Computed values

When InGaIrS5 (Cm) (no spin) is calculated with r²SCAN+rVV10, the atomic volume is 19.5 Å³/atom.